Calculated properties

## Mo(PhEt)2 adsorbed on Mo(110) precovered with 0.6 PhEt per nm², 1.75 nm² cell, PhEt: ethylbenzene
rev-vdW-DF2 results
remark: this method missed its lab check on clean surfaces
adsorption energy (negative if bound): -1.90 eV
change in adsorption energy from the clean surface (positive if weaker): 0.30 eV